When MoSi2 deposited by thermal ALD (MoF5 pulse, then SiH4 pulse) on Mo/Si-terminated tetragonal MoSi2(110) (doses: 10 Pa for 2 s then 100 Pa for 10 s, with 5 s purges) is calculated with a mean-field microkinetic model on rev-vdW-DF2 (worse than guessing on published processes) (remark: this model missed its lab check; growth from the precursor alone may be false; some by-products' volatility is assumed; by-products leave only because the model's crowding weakens their binding; a dose's limit may be the assumed depth at some temperatures; near this end, the outcome rests on a by-product's vapour pressure, which is very unsure; near this end, the cycles swing, perhaps falsely, and their mean is taken), the minimum temperature of the ALD window, scanned from 50 to 400 °C is 100 °C. When Mo on the Ni sublattice at the Σ5 (310)[001] symmetric tilt GB of NiSi2 with the fluorite structure (substitutional at the most open Ni site, one solute per 0.92 nm²) is calculated with r2SCAN (remark: not checked against measurements), the E_seg relative to a substitutional site in bulk NiSi2 (negative if bound) is -0.37 eV. When the point defect Pd_Ta in TaC [Fm-3m, cubic] is calculated with RPBE on r²SCAN geometries (remark: not checked against measurements), the Pd impurity formation energy, referenced to bulk Pd and bulk Ta is 4.57 eV. We ran HSE06 on r²SCAN geometries on an O atom (bonded to 4 In; to 3 In without the defect; 3.18 Å from the defect) at an O vacancy (charge 0; the missing O was bonded to 4 In; nearest metals In at 1.9 Å, In at 2.2 Å, In at 2.3 Å, In at 2.7 Å and In at 3.9 Å) in amorphous In-Ga-Zn-O (In:Ga:Zn = 4:1:1) (remark: such values missed their lab check; a learned potential made the glass) and found that its ¹⁷O NMR quadrupolar coupling parameter C_Q is 3.19 MHz.